First-principles data

- AlSc₂Zn₃ [P6₃/mmc], neutral missing Zn atom, 36-atom cell, μi = μi(pure element): DFT-LDA (remark: doubtful: it includes the strain energy of another functional's geometry) defect formation energy 1.8 eV
- Ba₂O₃Zn [C2/c], Mn at the Zn position, substitution level 1/4: WC net spin moment of the cell 5 μB
- HfN₅NbZr₃(110) surface [I4mm], 9.0 Å slab: optPBE-vdW (remark: doubtful: the cells may differ in a second way, such as a distortion that only some of them made, so their differences needn't come from the stated change) density of states within about 0.2 eV of the Fermi level 0.308 states/eV per atom
- IrRh2Zn [I4/mmm], (100) surface, 3.8 Å film: DFT-LDA density of states within about 0.2 eV of the Fermi level 1.216 states/eV per atom
- Al₂In₃N₈Sc₃ [P3m1], Co at the Al position (site 2 of 2), substitution level 1/4: GGA-PBEsol net spin moment of the cell 4 μB, largest spin moment on one atom 2.484 μB
- Br₃CdTl(010) surface [Pnma], 6.1 Å slab: N12 ionization energy 6.5 eV
- Co₅IrTi₂V₄ [Imm2]: HSE density of states within about 0.4 eV of the Fermi level 0.320 states/eV per atom, spin polarisation near the Fermi level 66.68 %, largest spin moment on one atom 1.778 μB
- As₂MgO₆ [P-31m], neutral missing As atom, 27-atom cell, μi = μi(pure element): r²SCAN defect formation energy 11.9 eV
- Ti7Nb3 [C2/m]: GGA-PBEsol volume 17 Å³/atom
- S₇Ta₂TeW₂ [P3m1], P at the S position (site 5 of 7), substitution level 1/21: r2SCAN+D3(BJ) (remark: doubtful) lattice constant c 24.98 Å
- Co₂Sn₃(0001) surface [P6₃/mmc], 18.9 Å slab: r²SCAN work function 4.3 eV
- Ge₆Ta₉V [Amm2], neutral missing Ta atom (next to 6 Ge, 7 Ta and 1 V), 32-atom host supercell: HSE density of states within about 0.4 eV of the Fermi level 0.378 states/eV per atom
- Ag₃W₅(100) surface [Immm], 5.0 Å slab: rev-vdW-DF2 (remark: doubtful: it includes the strain energy of another functional's geometry) surface energy 2.5 J/m2
- Hg2ZnSTe2 [P3m1], (11-20) surface, 8.7 Å film: HSE calculated smallest direct gap 1.702 eV
- AlGaSe₃ [C2/m]: PBEsol+D3(BJ) mean electron mass 0.18 m_e
- RbSb2 [C2/m], (110) surface, 8.0 Å film: mBEEF (remark: doubtful: it includes the strain energy of another functional's geometry) surface energy 0.3 J/m2
- Ag₅Cu₂(100) surface [C2/m], 4.7 Å slab: HSE density of states within about 0.2 eV of the Fermi level 0.270 states/eV per atom
- TlSe-type GaInTe₂ [I4/mcm], Se at the Ga position, substitution level 1/8: GGA-PBEsol calculated gap between filled and empty levels 0.000 eV
- Fe2Co5Ge [Pbam], (100) surface, 7.3 Å film: HSE (remark: doubtful: it includes the strain energy of another functional's geometry) surface energy 1.8 J/m2
- BMgPdRh₂ [P4/mmm], neutral Mg on the Rh site, 30-atom cell, μi = μi(pure element): r2SCAN+SOC (remark: doubtful: it includes the strain energy of another functional's geometry) defect formation energy -0.5 eV
- AlCu₃Ni [Cm]: EAM (force field) volume 13 Å³/atom
- CCr₂N₃Ti₂ [R-3m]: DFT-LDA net moment 0.0 μB/atom
- TaW4 [I4/m], neutral Ta vacancy, 25-atom cell, Ta-rich: HSE (remark: doubtful: it includes the strain energy of another functional's geometry) defect formation energy 5.6 eV
- AgY₄ [I4/mmm], neutral missing Ag atom, 25-atom host supercell: r²SCAN density of states within about 0.4 eV of the Fermi level 1.488 states/eV per atom